DFT results

compound & system & functional & remark & E$_a$(from adsorbed state, 250 °C) in the Arrhenius rate law [eV] & lg(k/s⁻¹) for the reaction starting from the adsorbed state, 250 °C & log10(k_−1/s⁻¹) for the reverse step at 250 °C & activation energy from the local Arrhenius slope for gaseous product desorption at 250 °C [eV] & log10 of the first-order rate constant for desorption of the gaseous product in s⁻¹ at 250 °C & log10 of the reaction probability at 250 °C \\
\hline
methyl-terminated amorphous SiO$_2$ with residual OH (2.8 Si-CH$_3$ and 1.4 OH per nm²), a model of SiOCH & reaction O-H* + Ru(EtCp)2 → O-Ru(EtCp)* + EtCpH (Ru(EtCp)2 = bis(ethylcyclopentadienyl)ruthenium) at a full inhibitor layer of 1,3-dimethylimidazol-2-ylidene (bound by IMe + H* → C5H9N2*; 0.7 per nm²), surface cell area 1.45 nm², p = 10 Pa & transition-state theory on optB88-vdW//r2SCAN+rVV10 & not checked against measurements; one patch of a glass that a learned potential made; the slab may have a lower form; with estimated vibrations & 2.08 & -6.8 & 6.1 & 1.50 & 4.8 & -16.3 \\